DFT results

tetragonal ordered CdTe0.5Se0.5 (I-42d), face: (1 0 2) | r²SCAN+rVV10 | contribution of {102} to the surface area of the equilibrium crystal shape (ECS) 63 %